Calculations on a shorted capacitor of polar (Pca21) Hf0.5Zr0.5O2 (111) between Ru(0001) electrodes (6 cation planes thick, ordered alloy, hcp Ru strained to fit the film, abrupt single-domain model, polarization counted from cubic fluorite, with 1/4 O removed for each outermost cation at its top interface, polarized away from the top interface) with RPBE on r2SCAN+rVV10 geometries (remark: not checked against measurements; includes any change in the interface's reconstruction) yield a relative formation energy ΔE_f (stoichiometric interface as zero, O2 reservoir at 0 K, uncorrected) of 3.16 eV per O removed.